Calculated properties

GeCu2O4 in C2/c, silver substituting for copper, 1 in 8 by r²SCAN => a-axis lattice constant 7.924 angstrom, unit cell dimension b 7.926 angstrom, unit cell dimension c 6.313 angstrom, average bond length at the dopant site (4 nearest neighbors) 2.112 angstrom, relative change in volume per atom 2.982 %
SbGaS2Te in Cc by GGA-PBEsol => a-axis lattice constant 10.12 angstrom, unit cell dimension b 9.243 angstrom, unit cell dimension c 7.187 angstrom
ScGeSb3Te7 in P3m1, chlorine substituting for tellurium (site 6 of 7), 1 in 28 by r2SCAN+rVV10 => a-axis lattice constant 4.237 angstrom, unit cell dimension c 23.99 angstrom, average bond length at the dopant site (6 nearest neighbors) 3.147 angstrom, relative change in volume per atom -0.347 %
AuPO4 in C2/c by GGA-PBEsol => a-axis lattice constant 7.651 angstrom, unit cell dimension c 7.631 angstrom, β (conventional cell) 98.80 degrees
RuW2Ta2 in I4/mmm by r²SCAN => a-axis lattice constant 3.184 angstrom, unit cell dimension c 15.99 angstrom
In8PAs6Sb in Fmm2, aluminum substituting for indium (next to 2 As, 1 P and 1 Sb), 1 in 16 by r²SCAN => a-axis lattice constant 8.652 angstrom, unit cell dimension b 17.28 angstrom, unit cell dimension c 12.20 angstrom, average bond length at the dopant site (4 nearest neighbors) 2.513 angstrom, relative change in volume per atom -1.352 %
MoTaN in P4/nmm, lithium substituting for molybdenum, 25% Li by r²SCAN => a-axis lattice constant 3.064 angstrom, unit cell dimension c 7.719 angstrom, average distance from the dopant atom to the nearest neighboring atom 2.039 angstrom, relative change in volume per atom -2.058 %
Mo4Hf2CN5 in C2 by r²SCAN => a-axis lattice constant 8.799 angstrom, unit cell dimension b 5.088 angstrom, unit cell dimension c 6.440 angstrom
Pd5Se4 in P21/c, iodine substituting for selenium (site 1 of 2), 1 in 16 by r²SCAN => a-axis lattice constant 6.694 angstrom, unit cell dimension b 4.677 angstrom, unit cell dimension c 11.27 angstrom, average bond length at the dopant site (4 nearest neighbors) 2.661 angstrom, relative change in volume per atom 1.603 %
AlGa5As5Sb in Cm, bismuth substituting for antimony, 1 in 4 by r²SCAN => a-axis lattice constant 7.042 angstrom, unit cell dimension b 12.22 angstrom, unit cell dimension c 7.045 angstrom, average bond length at the dopant site (4 nearest neighbors) 2.663 angstrom, relative change in volume per atom 0.392 %
AlZn2PdY4 in R-3m by r²SCAN => a-axis lattice constant 5.036 angstrom, unit cell dimension c 24.60 angstrom, calculated density 5.715 g/cm3, average nearest-neighbor distance ⟨d_NN⟩ 3.029 angstrom, shortest interatomic distance 2.986 angstrom
MgCuP in P4/nmm, Si substituting for P, 25% Si by r²SCAN => a-axis lattice constant 3.844 angstrom, unit cell dimension c 6.154 angstrom, average bond length at the dopant site (9 nearest neighbors) 2.601 angstrom, relative change in volume per atom 1.303 %
TaNbO5 in Cm by HSE => a-axis lattice constant 8.534 angstrom, unit cell dimension b 6.674 angstrom, unit cell dimension c 5.800 angstrom, calculated density 4.707 g/cm3, average nearest-neighbor distance ⟨d_NN⟩ 1.855 angstrom, average distance from Nb to its 5 nearest neighbors 1.919 angstrom
Y2CaSe4 in Imma, phosphorus substituting for selenium (4-fold site), 1 in 32 by r²SCAN => a-axis lattice constant 8.316 angstrom, unit cell dimension b 8.307 angstrom, unit cell dimension c 11.49 angstrom, average bond length at the dopant site (4 nearest neighbors) 2.825 angstrom, relative change in volume per atom 0.027 %
tetragonal PtS, magnesium substituting for platinum, 6.25% Mg by HSE => a-axis lattice constant 3.511 angstrom, unit cell dimension c 6.089 angstrom, average bond length at the dopant site (4 nearest neighbors) 2.472 angstrom, relative change in volume per atom 0.918 %
Hf2ZrSnSe8 in P3m1, Al substituting for Sn, 1 in 4 by r2SCAN+D3(BJ) => a-axis lattice constant 3.763 angstrom, unit cell dimension c 24.68 angstrom, average bond length at the dopant site (6 nearest neighbors) 2.591 angstrom, relative change in volume per atom -1.576 %
Zr6C2N in P-31m, Ti substituting for Zr, 1 in 18 by r²SCAN (remark: doubtful: the cells may differ in a second way, such as a distortion that only some of them made, so their differences needn't come from the stated change) => a-axis lattice constant 5.723 angstrom
Na2InBiI6 in R3 by r²SCAN => a-axis lattice constant 8.062 angstrom, unit cell dimension c 22.39 angstrom
GaFe4Sc in F-43m, manganese substituting for iron, 1 in 16 by r²SCAN => a-axis lattice constant 6.942 angstrom, average bond length at the dopant site (6 nearest neighbors) 2.505 angstrom, relative change in volume per atom 0.908 %
alpha-AuTi, iron substituting for titanium, 1 in 16 by r²SCAN => a-axis lattice constant 3.324 angstrom, unit cell dimension c 6.069 angstrom, average bond length at the dopant site (14 nearest neighbors) 2.964 angstrom, relative change in volume per atom -0.384 %
ScY2N3 in Immm, selenium substituting for nitrogen (site 2 of 2), 6.67% Se by r²SCAN => a-axis lattice constant 3.411 angstrom, unit cell dimension b 4.874 angstrom, unit cell dimension c 10.23 angstrom, average bond length at the dopant site (6 nearest neighbors) 2.633 angstrom, relative change in volume per atom 4.281 %
CuTi2Te4 in I41/amd, Cr substituting for Cu, 1 in 4 by r²SCAN => a-axis lattice constant 8.087 angstrom, unit cell dimension c 11.44 angstrom, average bond length at the dopant site (4 nearest neighbors) 2.639 angstrom, relative change in volume per atom 1.972 %
Na2KP, slab model of the (110) surface, about 8 Å thick (on the ordered crystal's own axes) by GGA-PBEsol => a-axis lattice constant 5.061 angstrom, unit cell dimension b 7.157 angstrom, average nearest-neighbor distance ⟨d_NN⟩ 2.973 angstrom, out-of-plane distance between the outermost atoms 5.507 angstrom
LaAsS in Pnma, selenium substituting for sulfur, 1 in 8 by r²SCAN => a-axis lattice constant 17.87 angstrom, unit cell dimension b 3.985 angstrom, unit cell dimension c 4.093 angstrom, average bond length at the dopant site (5 nearest neighbors) 2.979 angstrom, relative change in volume per atom 0.933 %
GaSc2Y3N6 in Cm by HSE => a-axis lattice constant 14.46 angstrom, unit cell dimension b 3.330 angstrom, unit cell dimension c 6.716 angstrom
Bi3Sr7O2 in I4/mmm by r²SCAN => a-axis lattice constant 5.060 angstrom
Cs4H3Br in Pmmm by HSE => a-axis lattice constant 4.694 angstrom, unit cell dimension b 6.885 angstrom, unit cell dimension c 9.545 angstrom, calculated density 3.308 g/cm3, average nearest-neighbor distance ⟨d_NN⟩ 3.264 angstrom, average distance from H to its 6 nearest neighbors 3.336 angstrom
Zn4MgCa2Ge3 in P-4m2 by r²SCAN => a-axis lattice constant 4.168 angstrom, unit cell dimension c 11.09 angstrom
ZnBa in P63/mmc by r²SCAN => a-axis lattice constant 4.690 angstrom, unit cell dimension c 16.85 angstrom, calculated density 4.193 g/cm3, average nearest-neighbor distance ⟨d_NN⟩ 3.061 angstrom, shortest interatomic distance 2.708 angstrom
YbCuAl2 in C2/m by GGA-PBEsol => a-axis lattice constant 9.357 angstrom, unit cell dimension b 5.402 angstrom, unit cell dimension c 8.868 angstrom
Al4CaO7 in C2/c, iron substituting for aluminum (site 2 of 2), 1 in 16 by HSE => a-axis lattice constant 12.89 angstrom, unit cell dimension b 8.906 angstrom, unit cell dimension c 5.464 angstrom, average bond length at the dopant site (4 nearest neighbors) 1.864 angstrom, relative change in volume per atom 0.803 %
Sn4Pb2S3Se3 in P2/m, antimony substituting for tin (site 1 of 2), 1 in 8 by GGA-PBEsol => a-axis lattice constant 7.208 angstrom, unit cell dimension b 4.204 angstrom, unit cell dimension c 10.15 angstrom, average bond length at the dopant site (6 nearest neighbors) 2.858 angstrom, relative change in volume per atom 0.246 %